DFT results

Hg3Ta2(SO4)F10 [Fdd2] | r²SCAN+rVV10 | energy above the convex hull: 0.0 meV per atom | crystal binding energy relative to isolated atoms: 4.61 eV/atom | D_calc: 6.67 g/cm3 | formation energy with SOC: -2.487 eV/atom